Calculated properties

## triclinic CsLi2Cu2Br6 (P-1)
DFT-HSE06 results
calculated band gap: 0.32 eV

## C3H3N3O2 (P21/c)
r²SCAN+rVV10 results
calculated band gap: 2.56 eV

## orthorhombic BaLuCuSe2S (Cmcm)
DFT-HSE06 results
calculated band gap: 1.82 eV

## Na2ZnPH (P21/m)
DFT-HSE06 results
calculated band gap: 2.23 eV

## monoclinic RbKSb2O4 (C2)
DFT-HSE06 results
calculated band gap: 3.10 eV

## NaRaPO4 (P3m1)
DFT-r2SCAN results
calculated band gap: 5.13 eV

## triclinic CuInI2Br2 (P1)
DFT-HSE06 results
calculated band gap: 2.48 eV

## T1-phase NaNbO3
DFT-r2SCAN results
calculated band gap: 2.24 eV
experiment: NaNbO3 (Pbcm): band gap 3.4 eV (photoconductivity)

## orthorhombic Cu2MnGeS4
DFT-HSE06 results
calculated band gap: 2.06 eV
experiment: band gap 1.9 eV

## orthorhombic FrRb2As (Cmcm)
DFT-HSE06 results
calculated band gap: 0.00 eV

## orthorhombic KCu3F9 (Amm2)
DFT-r2SCAN results
calculated band gap: 0.00 eV

## triclinic CaLa2FeO6 (P-1)
DFT-HSE06 results
calculated band gap: 3.25 eV

## trigonal PbCrIO6 (P312)
DFT-HSE06 results
calculated band gap: 3.35 eV

## orthorhombic Ca2CuCoN2 (Pmmm)
DFT-HSE06 results
calculated band gap: 1.26 eV

## tetragonal LiBaHf2F11 (I4/m)
DFT-HSE06 results
calculated band gap: 9.06 eV

## CmBr2Cl (Pm)
r²SCAN+rVV10 results
calculated band gap: 3.24 eV